First-principles data

an adlayer of CH on Ir(100) (1.19 nm² cell) was studied in r²SCAN+rVV10//rev-vdW-DF2, where its integral formation energy per adsorbate at 0.8 nm⁻², CH4(g)/H2(g) references equals 0.13 eV, its integral formation energy per adsorbate at 3.4 nm⁻², CH4(g)/H2(g) references equals 0.13 eV, its integral formation energy per adsorbate at 5.0 nm⁻², CH4(g)/H2(g) references equals 0.22 eV, its integral formation energy per adsorbate at 6.7 nm⁻², CH4(g)/H2(g) references equals 0.28 eV, its integral formation energy per adsorbate at 7.6 nm⁻², CH4(g)/H2(g) references equals 0.43 eV and its integral formation energy per adsorbate at 8.4 nm⁻², CH4(g)/H2(g) references equals 0.55 eV.